Computed values

Ba2CdAs2 (Cmc21), (100) surface, 6.8 Å film by WC (remark: doubtful: it includes the strain energy of another functional's geometry) -> surface energy 0.81 J/m2
GaIn3Te2Se2 (C2, no. 5), (1 0 0) surface, d_slab = 4.1 Å by PET-MAD-S 1.6 (machine-learned potential) -> surface energy 0.18 J/m2
Pb2TeS (R-3m, no. 166), (11-20) surface, d_slab = 4.4 Å by PBE (remark: doubtful: it includes the strain energy of another functional's geometry) -> surface energy 0.15 J/m2
Ni2GeSi (P21, no. 4), (1 0 0) surface, d_slab = 14.0 Å by PBE -> surface energy 0.55 J/m2
CuAuI2 (P3m1, no. 156), (11-20) surface, d_slab = 8.9 Å by PBE -> surface energy -0.10 J/m2
Ni4Mo (I4/m, no. 87), (0 0 1) surface, d_slab = 5.3 Å by MACE-MPA-0 (machine-learned potential) -> surface energy 2.70 J/m2
CoIrSi2 (P21, no. 4), (1 0 0) surface, d_slab = 9.1 Å by revPBE (remark: doubtful: it includes the strain energy of another functional's geometry) -> surface energy 1.97 J/m2
HfZrO4 (hafnium zirconate) (Pmmn, no. 59), (0 1 0) surface, d_slab = 3.6 Å by PBE -> surface energy 0.81 J/m2
MnBi (manganese bismuthide) (P63/mmc, no. 194), (11-20) surface, d_slab = 4.3 Å by MACE-MPA-0 (machine-learned potential) -> surface energy 0.63 J/m2
wurtzite MgSe (P63mc), (11-20) surface, 4.2 Å film by PBEsol+D3 (remark: doubtful: it includes the strain energy of another functional's geometry) -> surface energy 0.56 J/m2
arsenopyrite-type cobalt diantimonide, (0 0 1) surface, d_slab = 8.6 Å by LDA (remark: doubtful) -> surface energy 1.15 J/m2
SrFe2As2 (strontium iron arsenide) (I4/mmm, no. 139), (1 0 1) surface, d_slab = 7.5 Å by PBE (remark: doubtful) -> surface energy 1.18 J/m2